## Li3IrO4 (No. 65)
DFT (r2SCAN) results
heat of formation: -1.65 eV per atom

## chalcopyrite magnesium germanium diphosphide
DFT (r2SCAN) results
heat of formation: -0.40 eV per atom

## Fe5Ni (Cmmm)
DFT (r2SCAN) results
heat of formation: -0.05 eV per atom

## AsS2 (No. 12)
rev-vdW-DF2 results
heat of formation: -0.11 eV per atom

## Mg14CdZnO16 (No. 123)
DFT (r2SCAN) results
heat of formation: -2.75 eV per atom

## In2BiSe (No. 164)
r²SCAN+rVV10 results
heat of formation: -0.25 eV per atom

## ScNiSn (No. 62)
r²SCAN+rVV10 results
heat of formation: -0.67 eV per atom

## Ca2V3O8 (No. 12)
r²SCAN+U results
heat of formation: -2.84 eV per atom

## Ti3PtN (Cmcm)
DFT (r2SCAN) results
heat of formation: -1.32 eV per atom

## HfTi3N2 (No. 38)
DFT (r2SCAN) results
heat of formation: -1.41 eV per atom

## CuCdVO4 (Cmcm)
r²SCAN+rVV10 results
heat of formation: -1.82 eV per atom

## ReOs (P-6m2)
DFT (r2SCAN) results
heat of formation: -0.09 eV per atom

## ScCoSi (Pnma)
DFT (r2SCAN) results
heat of formation: -0.79 eV per atom

## KBaVS4 (No. 62)
r²SCAN+rVV10 results
heat of formation: -1.63 eV per atom

## nitryl hexafluoroantimonate (No. 65)
optB86b-vdW results
heat of formation: -1.69 eV per atom

## LaSbS3 (No. 62)
DFT (r2SCAN) results
heat of formation: -1.37 eV per atom